Simulation summary

Calculations on NaScTe₂ (space group No. 166) with DFT-r2SCAN yield a lattice thermal conductivity along a at 300 K by the Boltzmann equation in r2SCAN of 3.32 W/(m K), a lattice thermal conductivity along b at 300 K by the Boltzmann equation in r2SCAN of 3.32 W/(m K), a lattice thermal conductivity along c at 300 K by the Boltzmann equation in r2SCAN of 1.41 W/(m K), a free path beyond which half of the heat is carried at 300 K by the Boltzmann equation in r2SCAN of 13.7 nm, a mean lattice thermal conductivity with one isotope of each element at 300 K by the Boltzmann equation in r2SCAN of 2.72 W/(m K) and a share of the heat-carrying phonons' scattering that is by four-phonon collisions at 300 K by the Boltzmann equation in r2SCAN of 12.3 %.

Calculations on the (001) surface of Ba7SrTi8O24 (space group I4mm) with DFT-r2SCAN yield a surface energy of 1.14 J/m².

With DFT-r2SCAN, we obtain for HfTa3C2 (space group P-3m1) a density of 14.37 g/cm³, an energy above competing phases of 36 meV/atom, a cohesive energy of 8.25 eV/atom and a states at Fermi level of 0.37 per eV per atom.

With DFT-r2SCAN, we obtain for the (0001) surface plane of KMgAsO₄ (space group No. 148) a surface energy of 0.20 J/m².

With HSE06, on the structure from r2SCAN+U, of the electrons alone, at long wavelengths, we obtain for Fe₃CrV₄O₁₆ (space group No. 10) a refractive index in HSE06 of 2.170 and a birefringence in HSE06 of 0.060.

With r2SCAN+U, we obtain for Ba(VO)₂(PO₄)₂ (space group No. 14) an energy of formation of -2.74 eV per atom.

Calculations on CuIn2AsTe2 (space group I-4m2) with Boltzmann equation in r2SCAN yield a share of the lattice thermal conductivity that is tunnelling between modes at 300 K by the Boltzmann equation in r2SCAN of 0.78 % and a mean width of the phonons, as a share of their frequency, at 300 K by the Boltzmann equation in r2SCAN of 1.25 %.

Calculations on the (112) surface plane of Nb₂Si (space group No. 140) with DFT-r2SCAN yield a work function of 3.92 eV.